Calculated properties

At the PBEsol ΔSCF on r2SCAN+rVV10 geometries level, an F atom (bonded to Si, and to Ti of the surface; one of 2 alike) of intact adsorbed SiF4 on hydroxyl-covered anatase TiO$_{2}$(001) with a terminal OH density of 4.7 × 10¹⁴ cm⁻² (at a coverage of 0.78/nm²) (remark: its lab check passed, but had no case like this; the real surface's full reconstruction is left out) shows a F 1s binding energy (referenced to the vacuum level of the adsorbate-free surface, calibrated to one measured line) of 691.55 eV.

According to HSE06, La on Hf's site next to a vacancy of O in HfZrO4 (Pc) (polar orthorhombic phase, Hf and Zr in alternate (001) planes, charge 0, spin 1/2, on the O site with 2 Hf and 1 Zr at a mean 2.11 Å, about C1 symmetry, nucleus: O with 2 Hf at 2.08 to 2.33 Å and 2 Zr at 2.17 to 2.23 Å, 2.23 Å from the atom with the most spin) (remark: the sign means little, as η is near 1) has a ¹⁷O nuclear quadrupole coupling e²Qq/h of -0.93 MHz and an asymmetry of the EFG tensor of 0.99.

According to PBEsol, the band of the Si-N stretch of NH2 bonded to Hf and Si (4 modes per cell) at the reacting site before the step N-HfCl(NH2)2* + NH3 → N-Hf(NH2)3* + HCl (earlier: HfCl4 binds at N-H and loses Cl as HCl, then NH3 replaces the grafted group's Cl with NH2, releasing HCl (twice)) on (0001) surface of β-Si$_{3}$N$_{4}$ bearing 6.0 NH$_{2}$ and 6.0 NH per square nanometer (in-plane cell area of 1.5 nm²) (remark: not checked against measurements; less sure, as it couples to atoms that were held; rough, from few k-points) has an in-plane IR intensity per cell (x + y) of 560 km/mol.

According to optB86b-vdW on r2SCAN geometries, Au in solid solution in HfC (Fm$\bar{3}$m) (chemical potentials bounded by the elemental phases or spontaneous vacancy formation, competing compounds not considered) (remark: the same calculation in r2SCAN missed its lab check; this route is in doubt) has an activation energy for Hf-vacancy-mediated diffusion at equilibrium under Hf-rich conditions, referenced to the most stable site of 13.41 eV and an equilibrium activation energy for diffusion by the Hf vacancy mechanism, relative to its most stable site (C-rich limit) of 9.15 eV.

At the PBE0-D3(BJ)//ωB97X-D3(BJ) level, the gas-phase dissociative electron attachment e⁻ + SeCl(NHtBu) → SeCl + NHtBu⁻ (remark: not checked against measurements) shows a thermodynamic threshold (T = 0 K) of 1.91 eV.

At the HSE06 level, F-for-S substitution in a freestanding 2H-phase WS$_{2}$ monolayer (remark: a charge is only barely stable; such values missed their lab check) shows a (0/-) acceptor level above the valence band of 2.27 eV, a (0/-) acceptor level below the conduction band of 0.09 eV and a (0/-1) charge transition level relative to the vacuum level of -3.84 eV.

According to HSE06 ΔSCF on r2SCAN+rVV10 geometries, an N atom (in C8H19N2Ta; bonded to C and Ta) of the adsorbed product of the step O-H* + O-Ta(NtBu)(NEt2)2* → (O)2Ta(NtBu)(NEt2)* + HNEt2 (earlier: Ta(NtBu)(NEt2)3 binds at O-H and loses NEt2 as HNEt2) on amorphous Ta2O5 with 4.7 OH per nm² (coverage 0.79 per nm²) (remark: not checked against measurements; one small patch, and a learned potential made the glass; the surface is metastable, as it has a lower form; the product may have lower forms) has a core-level N 1s binding-energy shift (relative to N bonded to C and Ta in gaseous Ta(NtBu)(NEt2)3) of -0.52 eV.

According to HISS, the $\mathrm{H_{i}}$-$\mathrm{O_{i}}$ complex in 4H-SiC (spin magnetic moments of 1 and 0 μB in charge states 0 and -1, respectively, metastable in charge state -1) (remark: one charge is never the lowest (negative U); such values missed their lab check) has a vertical defect-to-conduction-band transition energy, initial charge -1 of 0.93 eV and an E$_{em}$^vert (h⁺ capture, initial q = -1) of 2.75 eV.